Q: What does r2SCAN meta-GGA give for ScTaMn4 [R3m, No. 160]?
A: The magnetization is 0.54 T and the spin polarization at EF is 56 %.